DFT results

mTASK gives AlIn3N5Sc (Imm2, No. 44) a mean electron mass of 0.18 m_e.
r2SCAN gives Hf2O8TiZr (Pm, No. 6) (ε_[001] = +1%, uniaxial) a mean electron mass of 1.44 m_e.
TASK gives NaNbO3 (sodium niobate) (P4mm, No. 99) (+5.4% shear, axes [001] and [110]) a mean electron mass of 0.54 m_e.
HSE06 predicts that CdMgSe3Zn (P63mc, No. 186) (at 6 GPa) has a mean electron mass of 0.15 m_e.
LDA gives Ag3P11 (Cm) (at 1.5 GPa) a mean electron mass of 0.48 m_e.
r2SCAN gives Ca2GeS4 (P21/m, No. 11) a mean electron mass of 0.73 m_e.
r2SCAN predicts that LaAsO4 (lanthanum arsenate) (I41/amd, No. 141) has a mean electron mass of 0.57 m_e.
PBEsol predicts that AsAu2Cs2PRb2 (Pm, No. 6) (in the Cs2Rb2Ag2PAs lattice) (remark: doubtful) has a mean electron mass of 0.29 m_e.